Formula; Symmetry; Case; Method; Remark; Result
Fr2PdBr6; Fm-3m; -; HSE06+SOC; -; "calculated width of the largest electronic gap close to EF 1.674 eV; calculated energy gap between occupied and unoccupied states 1.674 eV"
CoSn4; Ccce; (010) facet, 23.0 Å film; PET-OMat-S (machine-learned potential); -; surface energy 0.45 J/m2
Mn3Fe3Ge2; P-6m2; As_Ge defect (site 1 of 2), 1 in 6; r2SCAN+rVV10; -; "electronic density of states near the Fermi level (within about 0.4 eV) 0.714 states/eV per atom; degree of spin polarisation around EF -35.14 %; largest atomic spin magnetic moment 3.522 μB"
PtPd9Bi2; P4/mmm; -; DFT (PBEsol); -; electronic density of states near the Fermi level (within about 0.4 eV) 0.991 states/eV per atom
ZnSnSi2O7; C2/c; Cd substituting for Zn, 1 in 4; sX-LDA; -; "calculated width of the largest electronic gap close to EF 4.607 eV; calculated energy gap between occupied and unoccupied states 4.607 eV"
Ba2Ag2NiO2Se2; I4/mmm; -; DFT (r2SCAN); -; "electronic density of states near the Fermi level (within about 0.4 eV) 0.166 states/eV per atom; degree of spin polarisation around EF -70.63 %; largest atomic spin magnetic moment 1.518 μB"
In2GaN3; Cc; neutral Li interstitial, 36-atom cell; DFT (r2SCAN); -; maximum host-atom displacement Δr_max 0.185 Å
Co2NiCu5; Pmm2; neutral Vac_Ni defect, 32-atom cell, from the pure elements; DFT (r2SCAN); -; defect formation enthalpy ΔHf 1.13 eV
UCuGe; P-6m2; -; LDA+SOC; -; "electronic density of states near the Fermi level (within about 0.2 eV) 2.730 states/eV per atom; largest atomic spin magnetic moment 1.423 μB; highest atom-resolved orbital moment mL in absolute value 2.296 μB"
CrIr3; Pm-3m; In substituting for Cr, 1 in 8; PBEsol+DMFT; -; "max. long-lived d moment (PM state) 1.221 μB; maximum instantaneous local moment of a d shell 2.338 μB"
CoNiCu2; P3m1; (11-20) surface, 3.7 Å film; DFT (r2SCAN); -; "electronic density of states near the Fermi level (within about 0.2 eV) 0.573 states/eV per atom; degree of spin polarisation around EF -52.22 %; largest atomic spin magnetic moment 2.123 μB"
L12 VNi3; Pm-3m; -; DFT (r2SCAN); -; "cell parameter a 3.530 Å; mass density 8.569 g cm⁻³; mean nearest-neighbor separation 2.496 Å; average distance from Ni to its 12 nearest neighbors 2.496 Å"
MoNiAu2; P4mm; (110) facet, 3.9 Å film; r2SCAN+rVV10; -; electronic density of states near the Fermi level (within about 0.2 eV) 0.696 states/eV per atom
Sc3AuAl2; P4/mmm; (110) facet, 4.8 Å film; DFT (PBEsol); -; surface energy 1.42 J/m2
CoTi2Si2; P4/mbm; -; hybrid DFT (HSE06); -; calculated band gap Eg 0.00 eV
MgNi6As4; P-6m2; -; hybrid DFT (HSE06); -; calculated band gap Eg 0.00 eV
TiCu2Al; Fm-3m; Ta_Ti defect, 1 in 8; optPBE-vdW; doubtful: it includes the strain energy of another functional's geometry; ΔE_sub 1.12 eV
TiRh; Cmcm; (001) facet, 8.5 Å film; hybrid DFT (HSE06); -; electronic density of states near the Fermi level (within about 0.2 eV) 0.469 states/eV per atom
Zr6Sc2Si; Immm; -; MACE-MPA-0 (machine-learned potential); -; cell volume per atom 21.7 Å3/atom
MgCd4ZnTe6; P3m1; Tl_Cd defect (site 3 of 4), 1 in 12; r2SCAN+D3(BJ)-ATM; doubtful; calculated width of the largest electronic gap close to EF 0.712 eV
Mg6Rh2Pt; P-3m1; Zn_Pt defect, 1 in 4; HSE12; -; electronic density of states near the Fermi level (within about 0.4 eV) 0.286 states/eV per atom
BeCu2SnTe4; I-4; Bi_Te defect, 1 in 16; hybrid DFT (HSE06); -; ΔE_sub 1.60 eV
CdGa4O7; C2/c; Hg_Ga defect (site 2 of 2), 1 in 8; hybrid DFT (HSE06); -; "calculated width of the largest electronic gap close to EF 1.663 eV; calculated energy gap between occupied and unoccupied states 1.436 eV; total spin moment ms of the cell 1 μB; largest atomic spin magnetic moment 0.546 μB"
Mg4PtPdGe2; -; (11-20) film, about 9 Å thick; DFT (PBEsol); -; "cell parameter a 7.584 Å; cell parameter along the b axis 8.470 Å; mean nearest-neighbor separation 2.621 Å; vertical distance between the top and bottom atoms 6.989 Å"
YbHg2; P6/mmm; La_Yb defect, 1 in 12; DFT (PBEsol); -; ΔE_sub -0.17 eV
fluorite-type PtAl2; Fm-3m; (311) surface, 7.1 Å film; DFT (r2SCAN); -; surface energy 1.85 J/m2
KClF6; R-3; Br_Cl defect, 1 in 4; DFT (LDA); doubtful: it includes the strain energy of another functional's geometry; ΔE_sub -2.48 eV
ScAuAg; -; thin (100)-oriented layer, about 9 Å thick, with Pd for the outermost Ag; DFT (PBEsol); -; work function 3.94 eV
PtCu2; P-3m1; (10-10) surface, 4.6 Å film; HSE12s; -; electronic density of states near the Fermi level (within about 0.2 eV) 0.395 states/eV per atom
Ag3Te; I4/mmm; (100) facet, 6.4 Å film; hybrid DFT (HSE06); -; work function 4.61 eV
PrNiGe2; Cmcm; -; PET-OMat-S (machine-learned potential); -; cell volume per atom 19.0 Å3/atom
KSnFBr2; P21/m; 2D sheet, 2 layers; vdW-DF2; -; hole effective mass (harmonic mean over directions) 1.213 m0